PET-OMAD-S (machine-learned potential) predicts that MgZn2Te3 (Imm2) has a volume of 30 Å³/atom.
DFT (PBEsol) gives tetragonal Ga2Te5 (digallium pentatelluride) (I4/m, no. 87) a volume of 30 Å³/atom.
optB88-vdW gives tetragonal RuNiSi4 (P4/mmm, no. 123) a volume of 15 Å³/atom.
MACE-MPA-0 (machine-learned potential) predicts that trigonal Ga3PAsSb (P3m1, no. 156) has a volume of 25 Å³/atom.